Calculations on copper zinc arsenide (CuZnAs) (space group F-43m, cubic) with PET-OMAD-S (machine-learned potential) yield a bulk modulus of 95 GPa.